Nb5B2P (I4/mcm) by r²SCAN -> ε1 at 633 nm 3.2, imaginary part of the dielectric function at 633 nm 23
LaPdCrO6 (P-31c) by r²SCAN -> hole effective mass in the ab plane 11 mₑ, effective hole mass along the crystallographic c axis 2.8 mₑ